Calculated properties

At the r2SCAN level, a monoclinic Sr₂ZnO₃(100) slab [C2/c, monoclinic] shows a surface energy of 0.9 J/m2.

At the r2SCAN level, the (112) surface of KBeVO4 [I-4] shows a surface energy of 0.6 J/m2.

According to r2SCAN, a rhombohedral KLuTe₂(101̄4) slab [R3̄m, rhombohedral] has a surface energy of 0.3 J/m2.

At the r²SCAN+rVV10 level, the (100) surface of Li2AgAsS4 [I-4] shows a surface energy of 0.5 J/m2.

According to r2SCAN, a triclinic Li₃Y₇Ge₂S₈(12̄0) slab [P1, triclinic] has a surface energy of 0.6 J/m2.

According to r²SCAN+rVV10, an orthorhombic Pd₄InAl(103) slab [Pmn2₁, orthorhombic] has a surface energy of 1.6 J/m2.

At the r2SCAN level, a rhombohedral Cu₃TaSeS₃(213̄1) slab [R3m, rhombohedral] (remark: may be polar) shows a surface energy of 0.7 J/m2.

At the r²SCAN+rVV10 level, the (110) surface of Ba3SrC6 [Pm] shows a surface energy of 0.6 J/m2.

At the r2SCAN level, a tetragonal FeNi₂Zn(112) slab [I4/mmm, tetragonal] shows a surface energy of 1.9 J/m2.

According to r2SCAN, the (010) surface of BiSbO4 [Pnna] has a surface energy of 0.8 J/m2.

At the r2SCAN level, the (100) surface of ZnTiN2 [P-4m2] (remark: may be polar) shows a surface energy of 2.3 J/m2.

At the r2SCAN level, the (331) surface of NbMnCo2 [Fm-3m] shows a surface energy of 2.8 J/m2.